Q: What does r²SCAN with HSE06 band edges give for Be<sub>Al</sub> in Mg<sub>3</sub>Al<sub>14</sub>O<sub>24</sub> (Cm) (crystallographic site 2a located at 0.67, 0, 0.67) (remark: further charges may be stable)?
A: The 300 K emission peak width (FWHM) for capture of a CBM electron by the 0 charge state is 0.86 eV.